C29H23OP (space group Cc), under 1 GPa pressure; HSE06+D3(BJ); calculated band gap 4.42 eV
MnRh2Ga (space group Fm-3m); LDA+SOC; calculated band gap 0.00 eV